compound & symmetry & case & method & remark & result \\
\hline
zinc(II) oxide & - & interstitial nitrogen, charge +2, spin 1/2, about Cs symmetry, nucleus: O with 1 N at 1.36 Å and 1 Zn at 2.04 Å, 1.36 Å from the atom with the most spin & DD-PBE0 on HSE06 geometries & this charge is never the stable one & ¹⁷O isotropic hyperfine coupling constant -16.4 MHz; uniaxial hyperfine constant b of the oxygen-17 nucleus (A∥ = a + 2b) -25.3 MHz; quadrupolar coupling constant χ of oxygen-17 -11.4 MHz; spin density integrated over the atom's Voronoi cell 0.132 electrons \\
MgAg2Zn & Fm-3m & - & r2SCAN & not checked against measurements & contribution of open sheets to the total Fermi surface area 86 %; closed hole pocket share of the Fermi surface area 14 % \\